First-principles data

With DFT (PBEsol), we obtain for YNiAl (P-62m) (r2SCAN structure) a ballistic conductance per unit area across the (0001) plane of 0.772 ×10¹⁵ S/m², a ballistic conductance per unit area across the (10-10) plane of 0.444 ×10¹⁵ S/m², a ballistic conductance per unit area across the (11-20) plane of 0.449 ×10¹⁵ S/m² and a ballistic conductance per unit area across the (10-11) plane of 0.724 ×10¹⁵ S/m².
Calculations on Zr2Al (I4/mcm, No. 140) with RPBE (remark: not checked against measurements) yield a ballistic conductance per unit area across the (001) plane of 0.678 ×10¹⁵ S/m², a ballistic conductance per unit area across the (100) plane of 0.514 ×10¹⁵ S/m², a ballistic conductance per unit area across the (110) plane of 0.515 ×10¹⁵ S/m², a ballistic conductance per unit area across the (101) plane of 0.671 ×10¹⁵ S/m², a ballistic conductance per unit area across the (111) plane of 0.642 ×10¹⁵ S/m² and an orientation-averaged ballistic conductance per unit area of 0.602 ×10¹⁵ S/m².
With r2SCAN meta-GGA, we obtain for Y5Pd2In4 (Pbam, No. 55) (r2SCAN structure, axes c < a < b) a ballistic conductance per unit area across the (111) plane of 0.397 ×10¹⁵ S/m².
With LAK, we obtain for YPt2Si2 (P4/nmm, No. 129) (r2SCAN structure) a ballistic conductance per unit area across the (001) plane of 0.437 ×10¹⁵ S/m², a ballistic conductance per unit area across the (100) plane of 0.692 ×10¹⁵ S/m², a ballistic conductance per unit area across the (110) plane of 0.679 ×10¹⁵ S/m², a ballistic conductance per unit area across the (101) plane of 0.662 ×10¹⁵ S/m² and a ballistic conductance per unit area across the (111) plane of 0.662 ×10¹⁵ S/m².
Calculations on Mg2Ir5GeB2 (P4/mbm) (r2SCAN structure) with r2SCAN meta-GGA yield a ballistic conductance per unit area across the (001) plane of 0.365 ×10¹⁵ S/m², a ballistic conductance per unit area across the (100) plane of 0.215 ×10¹⁵ S/m², a ballistic conductance per unit area across the (110) plane of 0.204 ×10¹⁵ S/m², a ballistic conductance per unit area across the (101) plane of 0.355 ×10¹⁵ S/m² and a ballistic conductance per unit area across the (111) plane of 0.347 ×10¹⁵ S/m².
Calculations on ε-ZrH2 (I4/mmm) (r2SCAN structure) with HSE06 hybrid DFT yield a ballistic conductance per unit area across the (001) plane of 0.396 ×10¹⁵ S/m², a ballistic conductance per unit area across the (100) plane of 0.385 ×10¹⁵ S/m², a ballistic conductance per unit area across the (110) plane of 0.366 ×10¹⁵ S/m², a ballistic conductance per unit area across the (101) plane of 0.389 ×10¹⁵ S/m² and a ballistic conductance per unit area across the (111) plane of 0.382 ×10¹⁵ S/m².
Calculations on CaAu2 (Imma, No. 74) (r2SCAN structure, axes a < b < c) with DFT (PBEsol) yield a ballistic conductance per unit area across the (001) plane of 0.484 ×10¹⁵ S/m², a ballistic conductance per unit area across the (100) plane of 0.532 ×10¹⁵ S/m², a ballistic conductance per unit area across the (010) plane of 0.381 ×10¹⁵ S/m², a ballistic conductance per unit area across the (110) plane of 0.526 ×10¹⁵ S/m², a ballistic conductance per unit area across the (101) plane of 0.528 ×10¹⁵ S/m² and a ballistic conductance per unit area across the (011) plane of 0.436 ×10¹⁵ S/m².
With DFT (PBEsol), we obtain for L21 MgNi2Sn (r2SCAN structure) a ballistic conductance per unit area across the (001) plane of 0.911 ×10¹⁵ S/m², a ballistic conductance per unit area across the (110) plane of 0.916 ×10¹⁵ S/m² and a ballistic conductance per unit area across the (111) plane of 0.935 ×10¹⁵ S/m².
With HSE06 hybrid DFT, we obtain for Chevrel-phase LaMo6S8 (r2SCAN structure) a ballistic conductance per unit area across the (0001) plane of 0.232 ×10¹⁵ S/m², a ballistic conductance per unit area across the (10-10) plane of 0.103 ×10¹⁵ S/m², a ballistic conductance per unit area across the (11-20) plane of 0.102 ×10¹⁵ S/m² and a ballistic conductance per unit area across the (10-11) plane of 0.156 ×10¹⁵ S/m².
With LAK, we obtain for LuGe2 (Cmcm, No. 63) (remark: not checked against measurements) a ballistic conductance per unit area across the (001) plane of 0.709 ×10¹⁵ S/m², a ballistic conductance per unit area across the (100) plane of 0.613 ×10¹⁵ S/m², a ballistic conductance per unit area across the (010) plane of 0.391 ×10¹⁵ S/m², a ballistic conductance per unit area across the (110) plane of 0.606 ×10¹⁵ S/m², a ballistic conductance per unit area across the (101) plane of 0.637 ×10¹⁵ S/m² and a ballistic conductance per unit area across the (011) plane of 0.699 ×10¹⁵ S/m².
Calculations on PtPb2 (I4/mcm, No. 140) (r2SCAN structure) with r²SCAN + SOC yield a ballistic conductance per unit area across the (001) plane of 0.408 ×10¹⁵ S/m², a ballistic conductance per unit area across the (100) plane of 0.523 ×10¹⁵ S/m², a ballistic conductance per unit area across the (110) plane of 0.515 ×10¹⁵ S/m², a ballistic conductance per unit area across the (101) plane of 0.455 ×10¹⁵ S/m² and a ballistic conductance per unit area across the (111) plane of 0.473 ×10¹⁵ S/m².
Calculations on MnP-type ZrTe (Pnma, No. 62) (r2SCAN structure, axes b < c < a) with HSE06 hybrid DFT yield a ballistic conductance per unit area across the (111) plane of 0.180 ×10¹⁵ S/m².
Calculations on cubic Laves phase SrPd2 (Fd-3m) (r2SCAN structure) with r²SCAN + SOC yield a ballistic conductance per unit area across the (001) plane of 0.235 ×10¹⁵ S/m², a ballistic conductance per unit area across the (110) plane of 0.234 ×10¹⁵ S/m² and a ballistic conductance per unit area across the (111) plane of 0.242 ×10¹⁵ S/m².
Calculations on Ta3Ni2Si (Fd-3m, No. 227) (r2SCAN structure) with r2SCAN meta-GGA yield a ballistic conductance per unit area across the (001) plane of 0.238 ×10¹⁵ S/m², a ballistic conductance per unit area across the (110) plane of 0.248 ×10¹⁵ S/m² and a ballistic conductance per unit area across the (111) plane of 0.254 ×10¹⁵ S/m².
Calculations on cubic antiperovskite La3AlN (r2SCAN structure) with HSE06 hybrid DFT (remark: without dispersion, so weakly bound layers or chains may lie too far apart) yield a ballistic conductance per unit area across the (001) plane of 0.290 ×10¹⁵ S/m², a ballistic conductance per unit area across the (110) plane of 0.301 ×10¹⁵ S/m² and a ballistic conductance per unit area across the (111) plane of 0.309 ×10¹⁵ S/m².
Calculations on YPdGa2 (Cmcm, No. 63) (r2SCAN structure, axes a < c < b) with r²SCAN + SOC yield a ballistic conductance per unit area across the (001) plane of 0.438 ×10¹⁵ S/m², a ballistic conductance per unit area across the (100) plane of 0.509 ×10¹⁵ S/m², a ballistic conductance per unit area across the (010) plane of 0.425 ×10¹⁵ S/m², a ballistic conductance per unit area across the (110) plane of 0.496 ×10¹⁵ S/m², a ballistic conductance per unit area across the (101) plane of 0.500 ×10¹⁵ S/m² and a ballistic conductance per unit area across the (011) plane of 0.465 ×10¹⁵ S/m².
With r²SCAN + SOC, we obtain for SrCu2Si2 (I4/mmm, No. 139) (remark: not checked against measurements) a ballistic conductance per unit area across the (001) plane of 0.663 ×10¹⁵ S/m², a ballistic conductance per unit area across the (100) plane of 0.567 ×10¹⁵ S/m², a ballistic conductance per unit area across the (110) plane of 0.551 ×10¹⁵ S/m², a ballistic conductance per unit area across the (101) plane of 0.586 ×10¹⁵ S/m², a ballistic conductance per unit area across the (111) plane of 0.563 ×10¹⁵ S/m² and an orientation-averaged ballistic conductance per unit area of 0.600 ×10¹⁵ S/m².
With DFT (PBEsol), we obtain for CaRh2P2 (I4/mmm, No. 139) (r2SCAN structure) a ballistic conductance per unit area across the (001) plane of 0.505 ×10¹⁵ S/m², a ballistic conductance per unit area across the (100) plane of 0.304 ×10¹⁵ S/m², a ballistic conductance per unit area across the (110) plane of 0.303 ×10¹⁵ S/m², a ballistic conductance per unit area across the (101) plane of 0.333 ×10¹⁵ S/m² and a ballistic conductance per unit area across the (111) plane of 0.321 ×10¹⁵ S/m².
With r2SCAN meta-GGA, we obtain for Ni3B (Pnma, No. 62) (r2SCAN structure, axes c < a < b) a ballistic conductance per unit area across the (001) plane of 0.732 ×10¹⁵ S/m², a ballistic conductance per unit area across the (100) plane of 0.545 ×10¹⁵ S/m², a ballistic conductance per unit area across the (010) plane of 0.813 ×10¹⁵ S/m², a ballistic conductance per unit area across the (110) plane of 0.668 ×10¹⁵ S/m², a ballistic conductance per unit area across the (101) plane of 0.683 ×10¹⁵ S/m² and a ballistic conductance per unit area across the (011) plane of 0.778 ×10¹⁵ S/m².
Calculations on YPtAl (Pnma, No. 62) (r2SCAN structure, axes b < a < c) with HSE06 hybrid DFT yield a ballistic conductance per unit area across the (001) plane of 0.297 ×10¹⁵ S/m², a ballistic conductance per unit area across the (100) plane of 0.379 ×10¹⁵ S/m², a ballistic conductance per unit area across the (010) plane of 0.399 ×10¹⁵ S/m², a ballistic conductance per unit area across the (110) plane of 0.414 ×10¹⁵ S/m², a ballistic conductance per unit area across the (101) plane of 0.378 ×10¹⁵ S/m² and a ballistic conductance per unit area across the (011) plane of 0.387 ×10¹⁵ S/m².
Calculations on YPb2 (Cmcm, No. 63) (r2SCAN structure, axes c < a < b) with HSE06 hybrid DFT yield a ballistic conductance per unit area across the (111) plane of 0.514 ×10¹⁵ S/m².
Calculations on LuRuGe (Pnma, No. 62) (r2SCAN structure, axes b < a < c) with r2SCAN meta-GGA yield a ballistic conductance per unit area across the (111) plane of 0.567 ×10¹⁵ S/m².
With HSE06 hybrid DFT, we obtain for FeB-type TiB (r2SCAN structure, axes b < c < a) a ballistic conductance per unit area across the (111) plane of 0.845 ×10¹⁵ S/m².
With HSE06 hybrid DFT, we obtain for bcc Li (r2SCAN structure) a ballistic conductance per unit area across the (001) plane of 0.775 ×10¹⁵ S/m², a ballistic conductance per unit area across the (110) plane of 0.769 ×10¹⁵ S/m² and a ballistic conductance per unit area across the (111) plane of 0.791 ×10¹⁵ S/m².